HSE06 run on tetragonal (P42/nmc) Hf0.25Zr0.75O2 with Ga on 12.5% of the cation sites and compensating vacancies on 3.12% of the O sites, stress-free, one quasi-random Zr21Hf7Ga4O62 cell (remark: not checked against measurements; the tetragonal cell is distorted, and is tetragonal only on average) finished: ⟨ε_∞⟩ = 4.51
HSE06 ΔSCF run on pseudomorphic Si0.5Ge0.5/Si(001), Si atom (bonded to 2 Si at 2.36 to 2.49 Å and 1 Ge at 2.40 Å; 2.0 Å from the defect's centre; 2.1 Å into the Si0.5Ge0.5 from the interface) at a Ge vacancy (charge 0; 3.5 Å into the Si0.5Ge0.5 from the interface) in a stack (remark: atoms' shifts narrowly missed their lab check; one small model of the interface; the frozen core made Si's shifts 12% too large in test molecules) finished: ΔBE (Si 2p, same atom, with defect minus without) = 0.08 eV
optB88-vdW on rev-vdW-DF2 geometries run on unmodified copper (100), ordered monolayer of the thiol C6H5F9S (R-SH → RS* + ½ H2, R = 1H,1H,2H,2H-perfluorohexyl) (remark: this kind of calculation missed its lab check; without the metal adatoms that real thiolates bind) finished: coverage Γ of lowest E per molecule (tested at 2.25, 2.63 and 3.16) = 2.25 molecules/nm²
G0W0@ωB97X-D3(BJ)//ωB97X-D3(BJ) run on gaseous SnH3(NHMe), name: trihydrido(methylamido)tin (remark: not checked against measurements) finished: ionisation energy of occupied level 2, counted from the highest, degenerate levels grouped = 11.6 eV, ionisation energy of occupied level 3, counted from the highest, degenerate levels grouped = 11.9 eV, ionisation energy of occupied level 4, counted from the highest, degenerate levels grouped = 12.1 eV, ionisation energy of occupied level 5, counted from the highest, degenerate levels grouped = 14.1 eV, ionisation energy of occupied level 6, counted from the highest, degenerate levels grouped = 14.8 eV, ionisation energy of occupied level 7, counted from the highest, degenerate levels grouped = 15.8 eV